- Y3NiZn2Al3 (P-62m), -2% uniaxial strain along [0001]: PBEsol+DMFT highest long-lived on-site d-electron moment in the paramagnetic (PM) phase 0.034 μB, maximum instantaneous local moment of a d shell 0.992 μB, ratio of the quasiparticle effective mass to the band mass 1.018
- Y2Cr2C3 (C2/m), -1% biaxial strain in the (001) plane: PBEsol+DMFT highest long-lived on-site d-electron moment in the paramagnetic (PM) phase 0.231 μB, maximum instantaneous local moment of a d shell 1.868 μB, ratio of the quasiparticle effective mass to the band mass 1.180
- Gd2MoO2 (I4/mmm), on the lattice of Gd2BiO2: PBEsol+DMFT highest long-lived on-site d-electron moment in the paramagnetic (PM) phase 4.134 μB, maximum instantaneous local moment of a d shell 4.240 μB
- Ba2V2O5 (P4/mmm): PBEsol+DMFT highest long-lived on-site d-electron moment in the paramagnetic (PM) phase 1.280 μB, maximum instantaneous local moment of a d shell 1.964 μB, ratio of the quasiparticle effective mass to the band mass 2.744
- TiBr2Cl (Amm2), on the lattice of ZrBr2Cl: PBEsol+DMFT highest long-lived on-site d-electron moment in the paramagnetic (PM) phase 0.794 μB, maximum instantaneous local moment of a d shell 1.486 μB
- O1-NiO2 (P-3m1), +1.6% uniaxial strain along [1-100]: PBEsol+DMFT highest long-lived on-site d-electron moment in the paramagnetic (PM) phase 0.036 μB, maximum instantaneous local moment of a d shell 1.194 μB
- Cr2Ir (Fd-3m), -0.5% biaxial strain in the (001) plane: PBEsol+DMFT highest long-lived on-site d-electron moment in the paramagnetic (PM) phase 0.129 μB, maximum instantaneous local moment of a d shell 1.896 μB, ratio of the quasiparticle effective mass to the band mass 1.173
- AgCu2MnSe4 (P1): PBEsol+DMFT highest long-lived on-site d-electron moment in the paramagnetic (PM) phase 3.693 μB, maximum instantaneous local moment of a d shell 3.881 μB
- HfTiRhAg3 (P4mm): PBEsol+DMFT highest long-lived on-site d-electron moment in the paramagnetic (PM) phase 0.562 μB, maximum instantaneous local moment of a d shell 1.722 μB, ratio of the quasiparticle effective mass to the band mass 1.546
- CrRuFe2P4 (Pm): PBEsol+DMFT highest long-lived on-site d-electron moment in the paramagnetic (PM) phase 0.903 μB, maximum instantaneous local moment of a d shell 2.095 μB, ratio of the quasiparticle effective mass to the band mass 1.751
- Ag2TlFeS4 (I-4), on the lattice of Ag2TlInS4: PBEsol+DMFT highest long-lived on-site d-electron moment in the paramagnetic (PM) phase 3.374 μB, maximum instantaneous local moment of a d shell 3.468 μB
- Cr3Fe5 (Cmmm): PBEsol+DMFT highest long-lived on-site d-electron moment in the paramagnetic (PM) phase 0.555 μB, maximum instantaneous local moment of a d shell 2.007 μB, ratio of the quasiparticle effective mass to the band mass 1.681
- Zr4Co3NiSi4 (I-42m), +0.5% biaxial strain in the (001) plane: PBEsol+DMFT highest long-lived on-site d-electron moment in the paramagnetic (PM) phase 0.374 μB, maximum instantaneous local moment of a d shell 1.420 μB, ratio of the quasiparticle effective mass to the band mass 1.252
- manganese(III) sulfide (Mn2S3) (R-3c): PBEsol+DMFT highest long-lived on-site d-electron moment in the paramagnetic (PM) phase 2.126 μB, maximum instantaneous local moment of a d shell 2.691 μB
- vanadium ditelluride (VTe2) (P6_3mc): PBEsol+DMFT highest long-lived on-site d-electron moment in the paramagnetic (PM) phase 1.055 μB, maximum instantaneous local moment of a d shell 2.151 μB, ratio of the quasiparticle effective mass to the band mass 2.016
- LuCo (R-3m): PBEsol+DMFT highest long-lived on-site d-electron moment in the paramagnetic (PM) phase 0.494 μB, maximum instantaneous local moment of a d shell 1.480 μB, ratio of the quasiparticle effective mass to the band mass 1.873